Calculated properties

[WC] monoclinic WMo9Ge6 (C2, monoclinic), molybdenum-site niobium (Nb_{Mo}) (6-fold site), substituted fraction x = 1/18 (remark: doubtful: it includes the strain energy of another functional's geometry): substitution energy E_sub = -0.40 eV
[LDA] tetragonal CeRh2Ge2 (I4/mmm, tetragonal) (remark: doubtful: it includes the strain energy of another functional's geometry): formation energy = -0.83 eV/atom
[HSE] Sc2SnN (R-3m), (11-20) surface, 6.5 Å film: mean density of states in a window of roughly ±0.2 eV centred on E_F = 0.447 states/eV per atom
[PET-OMat-S (machine-learned potential)] orthorhombic Ta2NbWS8 (Pmm2, orthorhombic), sulfur-site bromine (Br_{S}) (site 4 of 4), substituted fraction x = 1/32 (remark: doubtful: it includes the strain energy of another functional's geometry): substitution energy E_sub = -0.04 eV
[rVV10] orthorhombic MgSn2O3 (Pmmn, orthorhombic): calculated widest band gap in the vicinity of the Fermi level = 1.136 eV, calculated electronic gap between occupied and empty levels = 1.136 eV
[HSE12] AgZn4 (I4/mmm), (001) surface, 9.6 Å film: WF = 4.08 eV
[HSE06+D3(BJ)] monoclinic Bi4Te4SO (P2/m, monoclinic): cell volume per atom = 27.5 A^3/atom
[rVV10] Ba5Al5P (P-6m2): mean density of states in a window of roughly ±0.4 eV centred on E_F = 0.441 states/eV per atom
[GGA-PBEsol] Hg2Zn2STe3 (Cm), (010) surface, 4.3 Å film: valence band maximum below the vacuum level = 5.56 eV
[MACE-MPA-0 (machine-learned potential)] orthorhombic NbTa5W3 (Imm2, orthorhombic): Voigt–Reuss–Hill shear modulus = 72.75 GPa, Young's modulus (Voigt–Reuss–Hill average) = 199.1 GPa, maximum phonon frequency at Γ (simulation cell) = 206.4 cm^-1, ΔH_mix relative to NbW8 (I4/mmm) and NbTa8 (I4/mmm) = -62.15 meV per atom, Poisson's ratio from the Hill-averaged bulk and shear moduli = 0.368, aggregate compressional wave velocity V_P = 4.619 km/s
[r²SCAN+D3(BJ)-ATM] LiCaBi (Pnma): calculated E_gap = 0.85 eV
[HSE] rhombohedral Ru6Pt (R-3m, rhombohedral): calculated E_gap = 0.00 eV
[HSE] CaRuFeSi2 (I-4m2), Mo substituting for Fe, 1 in 5: mean density of states in a window of roughly ±0.4 eV centred on E_F = 0.450 states/eV per atom
[HSE] Sc4Pt2NiZn (R-3m), Ta substituting for Sc (14-fold site), 1 in 16: substitution energy E_sub = 1.49 eV
[LDA] Heusler ZrAu2In (Fm-3m, cubic), neutral oxygen interstitial (O_{i}), 32-atom supercell, referenced to the pure elements (remark: doubtful: it includes the strain energy of another functional's geometry): defect formation energy = -2.00 eV
[r²SCAN] tetragonal Hf2Sn (I4/mmm, tetragonal), (001) slab, t_film = 9.6 Å: mean density of states in a window of roughly ±0.2 eV centred on E_F = 1.436 states/eV per atom